Simulation summary

Crystal, Symmetry, Case, Theory, Remark, Ω_rel for q = -2 with E_F at the valence-band maximum [Å^3], Defect relaxation volume in charge state -2 at E_F = E_CBM [Å^3]
alpha-quartz SiO2, P3221, "interstitial S, in the lowest form on its migration path", r²SCAN, a rival form or path lies close; not checked against measurements, 34.0, 4.2